Computed values

formula, system, theory, remark, result
gas-phase reaction GaF2Cl → GaF2 + Cl, -, ωB97M-V//PBE0-D3(BJ), not checked against measurements, bond-breaking enthalpy at 298 K 399.3 kJ mol⁻¹; ΔG_rxn at 298 K and 1 bar 360 kJ mol⁻¹; ΔG_rxn at 500 K and 1 bar 333 kJ mol⁻¹; ΔG_rxn at 700 K and 1 bar 306 kJ mol⁻¹
gas-phase reaction BiMe → Bi + Me, -, PBE0-D3(BJ), not checked against measurements, bond-breaking enthalpy at 298 K 169.7 kJ mol⁻¹; entropy change of the reaction at 298 K and 1 bar 110 J/(mol K)
gas-phase reaction Ge2H6 → GeH2(GeH3) + H, -, PBE0-D3(BJ), -, bond-breaking enthalpy at 298 K 331.5 kJ mol⁻¹; entropy change of the reaction at 298 K and 1 bar 133 J/(mol K)
gas-phase reaction InH2(tBu) → InH2 + tBu, -, ωB97M(2)//PBE0-D3(BJ), not checked against measurements, bond-breaking enthalpy at 298 K 224.3 kJ mol⁻¹
gas-phase reaction SiPh(OMe)3 → SiPh(OMe)2 + OMe, -, PBE0-D3(BJ), not checked against measurements, bond-breaking enthalpy at 298 K 479.3 kJ mol⁻¹; entropy change of the reaction at 298 K and 1 bar 178 J/(mol K)
gas-phase reaction AsF3 → AsF2 + F, -, ωB97M(2)//PBE0-D3(BJ), -, bond-breaking enthalpy at 298 K 486.0 kJ mol⁻¹
the gas-phase reaction Li(dmamp) → Li + dmamp, dmamp: 1-dimethylamino-2-methyl-2-propoxo, ωB97M(2)//PBE0-D3(BJ), not checked against measurements, bond-breaking enthalpy at 298 K 412.3 kJ mol⁻¹
gas-phase reaction Se(OtBu)2 → Se(OtBu) + OtBu, -, PBE0-D3(BJ), not checked against measurements, bond-breaking enthalpy at 298 K 233.3 kJ mol⁻¹; entropy change of the reaction at 298 K and 1 bar 200 J/(mol K)
gas-phase reaction NbCl4(OEt) → NbCl4 + OEt, -, r²SCAN-D4//PBE0-D3(BJ), not checked against measurements, bond-breaking enthalpy at 298 K 322.0 kJ mol⁻¹
the gas-phase reaction BHMe2 → BHMe + Me, -, r²SCAN-D4//PBE0-D3(BJ), not checked against measurements, bond-breaking enthalpy at 298 K 407.4 kJ mol⁻¹
gas-phase reaction Co(MeCp)(C2H4)2 → Co(MeCp)(C2H4) + C2H4, -, r²SCAN-D4//PBE0-D3(BJ), this method missed its lab check, bond-breaking enthalpy at 298 K 107.7 kJ mol⁻¹
the gas-phase reaction Zn(iPr)Cl → ZnCl + iPr, -, ωB97M-V//PBE0-D3(BJ), this method missed its lab check, bond-breaking enthalpy at 298 K 268.2 kJ mol⁻¹; ΔG_rxn at 298 K and 1 bar 217 kJ mol⁻¹; ΔG_rxn at 500 K and 1 bar 181 kJ mol⁻¹; ΔG_rxn at 700 K and 1 bar 146 kJ mol⁻¹
gas-phase reaction Si(tBu)Cl3 → SiCl3 + tBu, -, ωB97M(2)//PBE0-D3(BJ), -, bond-breaking enthalpy at 298 K 370.2 kJ mol⁻¹
gas-phase reaction TaCl3 → TaCl2 + Cl, -, r²SCAN-D4//PBE0-D3(BJ), a ground state's spin is unsure, bond-breaking enthalpy at 298 K 469.9 kJ mol⁻¹
the gas-phase reaction Ba(Me-amd)2 → Ba(Me-amd) + Me-amd, "Me-amd: N,N'-dimethylacetamidinato", r²SCAN-D4//PBE0-D3(BJ), not checked against measurements, bond-breaking enthalpy at 298 K 350.4 kJ mol⁻¹
gas-phase reaction GeCl2(py) → GeCl2 + pyridine, py: pyridine, ωB97M(2)//PBE0-D3(BJ), not checked against measurements, bond-breaking enthalpy at 298 K 97.8 kJ mol⁻¹
gas-phase reaction TiCl3(NEtMe) → TiCl3 + NEtMe, -, r²SCAN-D4//PBE0-D3(BJ), not checked against measurements, bond-breaking enthalpy at 298 K 308.8 kJ mol⁻¹
gas-phase reaction HfPh4 → HfPh3 + Ph, -, r²SCAN-D4//PBE0-D3(BJ), not checked against measurements, bond-breaking enthalpy at 298 K 354.7 kJ mol⁻¹
gas-phase reaction Mo(EtCp)(CO)2(NO) → Mo(EtCp)(CO)(NO) + CO, -, CCSD(T)//PBE0-D3(BJ), -, bond-breaking enthalpy at 298 K 202.8 kJ mol⁻¹
gas-phase reaction TeMe(OMe) → TeMe + OMe, -, r²SCAN-D4//PBE0-D3(BJ), not checked against measurements; spin-orbit coupling is treated only roughly, bond-breaking enthalpy at 298 K 189.8 kJ mol⁻¹
the gas-phase reaction RuCpI(CO)2 → RuI(CO)2 + Cp, -, ωB97M(2)//PBE0-D3(BJ), not checked against measurements; far from the other functionals, bond-breaking enthalpy at 298 K 419.9 kJ mol⁻¹
gas-phase reaction Mn(SiH3)(CO)5 → Mn(SiH3)(CO)4 + CO, -, ωB97M-V//PBE0-D3(BJ), this method missed its lab check, bond-breaking enthalpy at 298 K 171.9 kJ mol⁻¹; ΔG_rxn at 298 K and 1 bar 127 kJ mol⁻¹; ΔG_rxn at 500 K and 1 bar 94 kJ mol⁻¹; ΔG_rxn at 700 K and 1 bar 62 kJ mol⁻¹
gas-phase reaction SnCl4(NH3) → SnCl4 + NH3, -, ωB97M-V//PBE0-D3(BJ), not checked against measurements, bond-breaking enthalpy at 298 K 61.5 kJ mol⁻¹; ΔG_rxn at 298 K and 1 bar 22 kJ mol⁻¹; ΔG_rxn at 500 K and 1 bar -6 kJ mol⁻¹; ΔG_rxn at 700 K and 1 bar -32 kJ mol⁻¹
the gas-phase reaction GaMe(NH2)2 → GaMe(NH2) + NH2, -, CCSD(T)//PBE0-D3(BJ), not checked against measurements; a structure keeps a stray imaginary mode, bond-breaking enthalpy at 298 K 383.6 kJ mol⁻¹